First-principles data

| Formula | Symmetry | Method | r2SCAN resistivity of a square wire of width 8 nm at 300 K [μΩ-cm] |
|---|---|---|---|
| Y2BiPo | R-3m | r²SCAN | 55.3 |